DFT results

gaseous BCl2(NC4H8) (name: dichloro(pyrrolidino)borane) was studied in ωB97M-V//ωB97X-D3(BJ) (remark: not checked against measurements; the ion is at best metastable), where its VDE (anion) equals 0.62 eV. Within r²SCAN-D4//ωB97X-D3(BJ), gaseous CuCl(NMe3) (name: chloro(trimethylamine)copper) (remark: not checked against measurements; the ion is at best metastable) is found to have a vertical electron detachment energy of the weakly bound anionic fragment complex of 1.85 eV.